Simulation summary

We ran HSE06 on a Si dangling bond with two Si back bonds and one O back bond near the Si(001)/HfO₂ interface after H addition (0.5 Å into the Si from interface 1, the upper (001) face of Si against HfO2) (remark: one site in one model; a lower structure may be missing; this method missed its lab check) and found that its Eb (positive if bound) vs. H_i at a depth of 7.9 Å in Si, at EF = Ev(Si) is 1.87 eV, its E_bind w.r.t. interstitial H lying 7.9 Å into the Si (mid-gap Fermi energy in Si, positive for exothermic binding) is 2.73 eV and its BE vs. interstitial H at depth 7.9 Å in Si (EF at Si CB edge, positive = bound) is 2.55 eV.